Computed values

copper dialuminide (I4/mcm), Ar randomly substituted for Al, 2.9 defects per 100 lattice sites, i.e. 4% of the Al sublattice by DFT-PBEsol (remark: many defects may have changed form on relaxing) => typical Ar–Ar nearest-neighbor distance 5.00 Å, typical shortest Ar–Cu distance for each Ar atom 2.87 Å, typical shortest Ar–Al distance for each Ar atom 2.85 Å, typical Cu–Cu nearest-neighbor distance 2.44 Å, typical shortest Cu–Al distance for each Cu atom 2.50 Å, typical Al–Al nearest-neighbor distance 2.71 Å